DFT results

compound  space group  system  theory  remark  m_e* [mₑ]
K2AgNbS4  Fddd  -  revPBE  doubtful  2.13
Y2ScInN4  R-3m  -  r²SCAN  -  0.43
Y2GeO5  C2/c  +0.8% biaxial strain in the (001) plane  PBE  -  0.47
rhombohedral CdZnSn2O6  R3, no. 146  same cell size and shape as CdZnGe2O6  PBE  -  0.20
tetragonal Sr2CaTi2O7  I4mm, no. 107  +1.5% uniaxial strain parallel to [001]  PBE  -  0.61
rhombohedral ScLuO3  R-3c, no. 167  same cell size and shape as YLuO3  vdW-DF2  -  0.72
monoclinic Al4AsSb3  Cm, no. 8  -  PBE  -  0.10
rocksalt cesium fluoride  Fm-3m, no. 225  P = 2 GPa  PBEsol  -  0.57
tetragonal In2GaAlP4  P-4m2, no. 115  under biaxial strain of -1% in the (001) plane  r²SCAN  doubtful  0.15
huntite-type LaFe3B4O12  -  under biaxial strain of +0.75% in the (0001) plane  r²SCAN  not the ground state; doubtful  7.30
tetragonal LaBiAl2O6  P4/nbm, no. 125  -  LDA  -  0.55
orthorhombic CdSn2ZnO4  Imm2, no. 44  -  r²SCAN+D3(BJ)  -  2.47